Calculations on a (100)-oriented tetragonal Co3Pt4Ni surface (I4/mmm) (5.7 Å film) with MACE-MPA-0 (machine-learned potential) yield a specific surface energy of 2.04 J m-2.
Calculations on Sr2ScZrO6 (P21/c) with r²SCAN yield a lattice parameter a of 5.784 Å, a unit-cell edge length b of 5.824 Å and a cell parameter along the c axis of 10.02 Å.
With r2SCAN+SOC, we obtain for a (110)-oriented tetragonal Mg3Zn2In surface (P4/mmm) (4.6 Å film) a work function of 3.93 eV.
Calculations on substitutional As on the Pd site in A15 V3Pd (Pm-3n) (25% As) with PBEsol+SOC yield an electronic density of states near the Fermi level (within about 0.4 eV) of 1.061 states/eV per atom.
With GGA-PBEsol, we obtain for orthorhombic Cs3H2F (Immm) (remark: doubtful) an electron effective mass of 0.77 mₑ.
With r²SCAN, we obtain for rhombohedral GaAlBi2 (R3m) a mean atomic volume of 32.2 Å3/atom.
With HSE, we obtain for substitutional Ta on the Sc site in tetragonal Sc2WRh9 (P4/mmm) (1 in 8) a substitution energy E_sub of -0.32 eV.
With GGA-PBEsol, we obtain for trigonal Ti12Al6CN5 (P-31m) a mean atomic volume of 13.0 Å3/atom.
Calculations on substitutional Ag on the Cu site in monoclinic Cu2B2SSe3 (C2) (1 in 8) with WC (remark: doubtful: it includes the strain energy of another functional's geometry) yield a substitution energy E_sub of 0.49 eV.
With GGA-PBEsol, we obtain for substitutional Hf on the Yb site in trigonal YbPdTl (P31m) (1 in 9) (remark: doubtful: the average over energy may be far from the value at the Fermi level itself, and can even change the other way) an electronic density of states near the Fermi level (within about 0.4 eV) of 3.591 states/eV per atom.
With r²SCAN, we obtain for a (0001) film of Ir3Rh (about 11 Å thick, with Co for the outermost Ir) (remark: doubtful) a work function of 4.86 eV.
With r²SCAN, we obtain for monoclinic Sc6GeS5 (C2/m) a θD from the mean sound velocity of 504.6 K.
With GGA-PBEsol, we obtain for substitutional Sr on the Y site (6-fold site) in orthorhombic MgY2O4 (Imma) (1 in 8) a total spin moment per cell of 0.905 μ_B and a highest spin magnetic moment among all atomic sites of 0.145 μ_B.
Calculations on P substituting for Te (site 1 of 3) in La2SbTe3 (P4/nmm) (4.17% P) with r2SCAN-L yield an electronic density of states near the Fermi level (within about 0.4 eV) of 0.203 states/eV per atom.
With r²SCAN, we obtain for a (110)-oriented tetragonal ScBiSe surface (P4/nmm) (8.1 Å film) a work function of 3.79 eV.
With r2SCAN-L, we obtain for a neutral Sn antisite on the Rh site (9-fold site) in hexagonal HfRhSn (P-62c) (36-atom cell, from the pure elements) (remark: doubtful: it includes the strain energy of another functional's geometry) a ΔEf of 4.50 eV.
Calculations on orthorhombic RbBeF3 (P2_12_12_1) with SevenNet-0 (machine-learned potential) yield a lowest zone-centre optic mode frequency (negative when imaginary) of 34.13 cm-1.
With GGA-PBEsol, we obtain for tetragonal Cs3KTe2Cl8I4 (P-4m2) (remark: doubtful: the cell and its end members may not have kept one structure) an excess enthalpy over a mechanical mixture of I4/mmm Cs2TeCl4I2 and I4/mmm K2TeCl4I2 of 1.970 meV per atom.
Calculations on a neutral Cu antisite on the Au site (next to 1 Au, 1 Cu and 6 Sn) in trigonal CoAu2CuSn4 (P3m1) (32-atom cell, from the pure elements) with PET-OMat-S (machine-learned potential) yield a ΔEf of 0.42 eV.
With r²SCAN, we obtain for a neutral Fe-on-Zr antisite (14-fold site) in Zr6FeGa2 (P-62m) (27-atom cell) a largest displacement of a host atom of 0.181 Å.
Calculations on monoclinic Ga2Te2S3 (C2/m) with r2SCAN+D3(BJ) (remark: doubtful: the cell and its end members may not have kept one structure) yield an excess enthalpy over a mechanical mixture of C2/m Ga2Te5 and C2/m Ga2S5 of -3.803 meV per atom.
With BEEF-vdW, we obtain for Zn substituting for Al in CrCuAl (P4/nmm) (1 in 8) an electronic density of states near the Fermi level (within about 0.4 eV) of 0.485 states/eV per atom.
With r²SCAN, we obtain for monoclinic Li2MnF5 (C2/c) a highest spin magnetic moment among all atomic sites of 3.427 μ_B.
With HISS, we obtain for rhombohedral Pt2AgB (R3m) an electronic density of states near the Fermi level (within about 0.2 eV) of 0.172 states/eV per atom and an average electron speed at the Fermi level of 9.068 10⁵ m/s.
With HSE03, we obtain for Au substituting for V in VCo3 (Pm-3m) (1 in 8) an electronic density of states near the Fermi level (within about 0.4 eV) of 0.483 states/eV per atom.
Calculations on monoclinic VFeMo6B8 (Cm) with BEEF-vdW yield an electronic density of states near the Fermi level (within about 0.4 eV) of 0.545 states/eV per atom, a spin polarisation in the vicinity of the Fermi level of -8.19 % and a highest spin magnetic moment among all atomic sites of 1.799 μ_B.
Calculations on substitutional Cl on the Te site in tetragonal Ti5Te4 (I4/m) (1 in 12) with BEEF-vdW yield an electronic density of states near the Fermi level (within about 0.4 eV) of 0.879 states/eV per atom.
Calculations on a film with its surfaces parallel to the (11-20) planes of Ge4C (about 7 Å thick ({110} on the underlying cubic axes), with Si for the outermost Ge) with GGA-PBEsol yield an electronic density of states near the Fermi level (within about 0.2 eV) of 0.350 states/eV per atom.
Calculations on a neutral C interstitial in WMo8 (I4/mmm) (27-atom cell) with r²SCAN yield an electronic density of states near the Fermi level (within about 0.4 eV) of 0.622 states/eV per atom.
With rev-vdW-DF2, we obtain for tetragonal Yb2CdS4 (I4_1/amd) an electronic density of states near the Fermi level (within about 0.4 eV) of 0.004 states/eV per atom.
With GGA-PBEsol, we obtain for the (010) surface of Pb2SeTe (C2/m) (4.4 Å film) a specific surface energy of 0.25 J m-2.
With PET-OMat-S (machine-learned potential), we obtain for a neutral S vacancy in hexagonal Zn3STe2 (P6_3mc) (36-atom cell, from the pure elements) a ΔEf of 2.78 eV.